DFT results

The (10-10) face of Pt3SeTe5 [P31m] (film thickness 12.1 Å) was studied in DFT-r2SCAN, where its electronic density of states near the Fermi level (within about 0.2 eV) equals 0.351 states/eV per atom.

Sr3Ga4 [Immm] was studied in SOGGA, where its electronic density of states near the Fermi level (within about 0.2 eV) equals 0.663 states/eV per atom.

A (100) film of Ni3Ge (about 9 Å thick, with ruthenium in place of the outermost nickel) was studied in HISS, where its electronic density of states near the Fermi level (within about 0.2 eV) equals 0.527 states/eV per atom.

Cu5Ge [C2/m] was studied in r2SCAN+SOC, where its electronic density of states near the Fermi level (within about 0.2 eV) equals 0.284 states/eV per atom.

The (110) face of Nb2WCrC2 [P4mm] (film thickness 11.1 Å) was studied in HLE17, where its electronic density of states near the Fermi level (within about 0.2 eV) equals 0.694 states/eV per atom.

Within DFT-HSE06, the (100) face of YScAg4 [Cmmm] (film thickness 10.2 Å) is found to have an electronic density of states near the Fermi level (within about 0.2 eV) of 0.513 states/eV per atom.

Ca2PdCuAl4 [Amm2] was studied in HISS, where its electronic density of states near the Fermi level (within about 0.2 eV) equals 0.312 states/eV per atom.

The (10-10) face of ScPd4Ga2Al [R-3m] (film thickness 3.8 Å) was studied in DFT-PBEsol, where its electronic density of states near the Fermi level (within about 0.2 eV) equals 0.525 states/eV per atom.

YScSb2 [P-3m1] was studied in DFT-r2SCAN, where its electronic density of states near the Fermi level (within about 0.2 eV) equals 0.171 states/eV per atom and its average Fermi velocity equals 4.907 10⁵ m/s.

Within DFT-r2SCAN, a (001) film of Sc3Se (slab thickness of about 8 Å) is found to have an electronic density of states near the Fermi level (within about 0.2 eV) of 1.125 states/eV per atom.

VRh8 [I4/mmm] was studied in DFT (LDA), where its electronic density of states near the Fermi level (within about 0.2 eV) equals 1.112 states/eV per atom.

Within DFT-HSE06, Sc3CAs [Cmcm] is found to have an electronic density of states near the Fermi level (within about 0.2 eV) of 0.476 states/eV per atom.